DFT results

compound	space group	method	remark	ΔEf [eV atom⁻¹]
TiCu2Al	P4/mmm	r2SCAN meta-GGA	-	-0.2
WF3	C2/m, No. 12	r2SCAN+rVV10	-	-2.3
La4Rh4AgAu	C2/m, No. 12	DFT (PBEsol)	-	-0.6
Nb3S5Se	P3m1	DFT (PBEsol)	doubtful: it includes the strain energy of another functional's geometry	-1.1
Cu2ZnGeTe4	I-42m	SevenNet-0 (machine-learned potential)	-	-0.2
HfZrNiS4	Cm, No. 8	HSE06 hybrid DFT	-	-1.5
Ni4NbWAl6	C2/m, No. 12	HSE06 hybrid DFT	-	-0.4
In2SbTe	P4/mmm	r2SCAN meta-GGA	-	-0.2
ZnAl2SnO6	P-3m1	HSE06+D3(BJ)	doubtful: it includes the strain energy of another functional's geometry	-2.2
Be2Zn	Fd-3m, No. 227	SCAN	-	0.0
MgBeSe2	Cm	HSE06 hybrid DFT	-	-1.1
W3VCN	Imm2, No. 44	DFT (PBEsol)	-	-0.3
WRu	P4/nmm, No. 129	r2SCAN meta-GGA	-	0.1
CaCuAg	Imma, No. 74	HSE06 hybrid DFT	doubtful: it includes the strain energy of another functional's geometry	-0.1
InGa3P3Sb	Pm	HSE06 hybrid DFT	-	-0.3
Mg4IrAgGe2	P-6m2, No. 187	r2SCAN meta-GGA	-	-0.3